Computed values

NiAg2Al in #216 / r²SCAN / lowest optical phonon frequency at Γ (imaginary shown as negative): 135.6 cm⁻¹
L12 YPt3 / GGA-PBEsol (remark: doubtful) / mean Fermi velocity ⟨vF⟩: 4.033 10⁵ m/s
rutile iridium oxide / LDA / electronic DOS in a window of about ±0.2 eV centered on the Fermi energy: 0.474 states/eV per atom
zinc-blende CdTe in F-43m / LAK / effective mass of electrons: 0.09 m₀ [measured: electron mass = 0.0963 m_e (polaron mass, at resonance energy 1.28 meV, cyclotron resonance)]
TiTaW2 in P4mm / r²SCAN / electrical resistivity at 300 K: 21.1 micro-ohm cm
CsCl-type CuPd / GGA-PBEsol / mean Fermi velocity ⟨vF⟩: 3.764 10⁵ m/s / Drude ħω_p (rms average over x, y and z): 6.013 eV / mean ρ0 × λ over crystal directions: 8.593 10⁻¹⁶ Ω m²
Pd2CuIn in P-6m2 / r²SCAN / mass density: 10.17 g/cm3 / average nearest-neighbor distance: 2.634 Å / lattice parameter a: 3.016 Å / lattice parameter c: 8.110 Å / mean Pd-site bond distance (CN = 12): 2.845 Å
Hf2NbN3 in #164 / PET-MAD-S 1.6 (machine-learned potential) / formation enthalpy: -1.68 eV per atom
PbGaSiH in #156 / PET-OMat-S (machine-learned potential) (remark: doubtful: it relaxed to a cell whose proportions differ from the given one's by over 8%) / lowest optical phonon frequency at Γ (imaginary shown as negative): -34.65 cm⁻¹
Pb4SeS3 in #221 / WC (remark: doubtful: it includes the strain energy of another functional's geometry) / mixing energy relative to PbSe and PbS in the Fm-3m structure: 10.34 meV/atom
TiVCN in #156 / GGA-PBEsol / bulk elastic modulus: 284 GPa
Na3Li in #225 / GGA-PBEsol / bulk elastic modulus: 9 GPa